Computed values

1. surface reaction PF2O_ads → PF2_ads + O_ads on single-crystal Rh(211): rev-vdW-DF2 (remark: this method missed its lab check) forward barrier Ea,fwd, referenced to the adsorbed reactant 0.87 eV